Task: estimate the PBEsol result for tetragonal BaInPdSn₂(100) in I4mm, No. 107 (4.8 Å film) (remark: doubtful).
Answer: electronic DOS in a window of about ±0.2 eV centered on the Fermi energy 0.533 states/eV per atom

Task: estimate the PBEsol result for Sb substituting for Bi (Sb_Bi) in rhombohedral Bi₆O₁₂Te in R-3, No. 148 (1 in 12).
Answer: substitution energy 0.03 eV

Q: What does r2SCAN give for Cu substituting for Ta in L12 TaCo3 in Pm-3m (1 in 8)?
A: The electronic DOS in a window of about ±0.4 eV centered on the Fermi energy is 0.679 states/eV per atom, the near-EF spin polarization is -82.43 %, the net spin magnetic moment per cell is 18.3 μ_B and the largest on-site spin moment is 1.231 μ_B.

Q: What does MACE-MPA-0 (machine-learned potential) give for a neutral Si-on-Sn antisite defect (Si_Sn) in rhombohedral GeSi₁₂Sn in R3m, No. 160 (56-atom cell, from the pure elements)?
A: The defect formation energy is -0.62 eV.

Task: estimate the N12 result for Hf substituting for Ti in TiRh3 in Pm-3m (1 in 8).
Answer: electronic DOS in a window of about ±0.4 eV centered on the Fermi energy 0.932 states/eV per atom

Q: What does MACE-MPA-0+D3(BJ) (machine-learned potential) give for triclinic IrLu₄O₁₂Sc₂ in P1, No. 1?
A: The bulk modulus is 159 GPa.

Q: What does DD-RSH-CAM give for a neutral In monovacancy (V_In) in famatinite-type In₀.₂₅Ga₀.₇₅P in I-42m, No. 121 (32-atom cell) (remark: doubtful: the moment doesn't fit the electron count, so bands are partly filled on this k-mesh)?
A: The calculated max. energy gap near EF is 1.180 eV, the calculated HOMO-LUMO gap is 0.000 eV, the net spin magnetic moment per cell is 0.750 μ_B and the largest on-site spin moment is 0.089 μ_B.

Task: estimate the r²SCAN+D3(BJ) result for a sheet of InBi2Se4 in R-3m (1 layer).
Answer: average nearest-neighbor distance ⟨dNN⟩ 2.863 angstrom, vertical distance between the top and bottom atoms 10.33 angstrom and unit-cell edge length a 4.138 angstrom

Task: estimate the HSE06 result for tetragonal CaIn₇Pd₂(100) in I4/mmm, No. 139 (4.6 Å film) (remark: doubtful: it includes the strain energy of another functional's geometry).
Answer: surface energy σ 0.76 J/m^2

Task: estimate the rSCAN result for orthorhombic AsIrTe in Pmn2₁, No. 31.
Answer: calculated HOMO-LUMO gap 0.173 eV

Q: What does PBEsol give for neutral interstitial Ca (Caᵢ) in monoclinic Ca₃In₈Mg₃ in C2/m, No. 12 (28-atom cell, from the pure elements)?
A: The defect formation energy is 1.43 eV.

Q: What does HSE06 give for the (11-20) surface of MgCN2 in R-3m (8.2 Å film)?
A: The calculated energy gap is 4.55 eV.

Task: estimate the r2SCAN result for a neutral O interstitial in CaCuAs in P-6m2 (24-atom cell).
Answer: electronic DOS in a window of about ±0.4 eV centered on the Fermi energy 0.226 states/eV per atom

Task: estimate the r2SCAN result for B substituting for C (site 6 of 6) in Sn2Si5C6Ge in R3m (5.56% B).
Answer: unit-cell edge length a 3.320 angstrom, c lattice constant 58.56 angstrom, average distance from the dopant site to its 4 nearest neighbors 2.001 angstrom and relative change in mean atomic volume 1.340 %

Q: What does r2SCAN give for trigonal Co₂MoRh in P3m1, No. 156?
A: The ΔEf is 0.11 eV per atom.

Task: estimate the AM05 result for Al substituting for Ag (Al_Ag) in φ-AgIn₂ (1 in 8) (remark: doubtful: it includes the strain energy of another functional's geometry).
Answer: substitution energy 0.29 eV

Q: What does DD-r²SCANH give for tetragonal Cl₄Cs₂O₂Os in I4/mmm, No. 139?
A: The calculated max. energy gap near EF is 5.656 eV and the calculated HOMO-LUMO gap is 5.656 eV.

Q: What does r2SCAN give for Hf4ZnGa in P4/mcc?
A: The unit-cell edge length a is 6.768 angstrom and the c lattice constant is 5.091 angstrom.

Task: estimate the r2SCAN result for tetragonal BaBiCdF(100) in P4/nmm, No. 129 (4.6 Å film).
Answer: ionisation energy 3.42 eV

Task: estimate the MACE-MPA-0 (machine-learned potential) result for Mo3WCr2Pd2N2 in Fmmm.
Answer: ΔEf -0.16 eV per atom

Q: What does BLYP give for tetragonal NbSc₂Zn in P4/mmm, No. 123?
A: The electronic DOS in a window of about ±0.2 eV centered on the Fermi energy is 0.991 states/eV per atom and the average Fermi velocity is 2.762 10⁵ m/s.

Q: What does r2SCAN give for Pb substituting for In (Pb_In) in orthorhombic Au₂BiIn in Pmmn, No. 59 (1 in 8)?
A: The electronic DOS in a window of about ±0.4 eV centered on the Fermi energy is 0.376 states/eV per atom.

Task: estimate the PBEsol result for tetragonal Co₄CuPt₅ in P4/mmm, No. 123.
Answer: cell volume per atom 13.0 Å³/atom

Task: estimate the r²SCAN+D3(BJ) result for orthorhombic Rh₆Ti₅V(001) in Immm, No. 71 (18.1 Å film).
Answer: surface energy σ 2.82 J/m^2